Calculated properties

K2SrMgBi2 (P-4m2) was studied in DFT-HSE06, where its density equals 4.256 g/cm³, its mean distance to the nearest neighbour equals 3.363 Å, its lattice constant a equals 5.251 Å, its lattice constant c equals 8.605 Å and its mean distance from the K site to its 13 nearest neighbours equals 4.097 Å.

Sn₄Ag (I4/mmm) was studied in PET-OMat-S (machine-learned potential), where its shear modulus (Hill average) equals 7.60 GPa, its Young's modulus (Hill average) equals 21.66 GPa, its elastic constant C11 equals 74.32 GPa, its elastic constant C12 equals 24.65 GPa, its elastic constant C13 equals 43.42 GPa and its elastic constant C33 equals 57.21 GPa.

Within DFT-r2SCAN, Ag2InBiCl6 (R3) is found to have a formation energy of -0.91 eV/atom.

Sr4SnTe5 (I4/mmm) (-0.75% uniaxial strain along [001]) was studied in DD-RSH-CAM, where its theoretical smallest direct gap equals 1.220 eV.

Cu₂BeCl₄ (I4̄2m) was studied in DFT-PBEsol, where its formation energy equals -0.88 eV/atom.

wurtzite BeS (P63mc) (+1.5% biaxial strain in the (11-20) plane) was studied in PBEsol on HSE06 bands+SOC (remark: doubtful), where its electron mobility at 300 K (mean over directions) equals 444.1 cm²/(V s), its electron mobility at 300 K (in the strained plane, on average) equals 475.5 cm²/(V s) and its electron mobility at 300 K (normal to the strained plane) equals 381.2 cm²/(V s).

Within DD-RSH-CAM, Mg₇CaSeSTe₆ (Pm) is found to have a theoretical band gap of 3.67 eV.

Within r2SCAN+SOC, Hf₅CN₄ (I4/m) (at 6 GPa) is found to have a density of states within about 0.2 eV of the Fermi level of 0.254 states/eV per atom.